the RPA on the rivals' mixture (on r2SCAN's orbitals) run on Ti4N5 (space group I4/m) finished: RPA energy with respect to decomposition products = 79 meV per atom
the RPA on the rivals' mixture (on r2SCAN's orbitals) run on A15 IrMo3 finished: RPA energy with respect to decomposition products = 82 meV per atom